{"compound": "Ga dangling bond (backed by three N) with added Cl near the interface of Al2O3 on Al0.25Ga0.75N(0001)", "system": "0.8 Å deep in Al0.25Ga0.75N, interface 1, Ga-face (0001) Al0.25Ga0.75N/Al2O3", "method": "DFT-HSE06", "remark": "one site in one model; a metastable level; a lower structure may be missing; this method missed its lab check", "E(+1/0) − E_V, with E_V of Al0.25Ga0.75N [eV]": 0.13}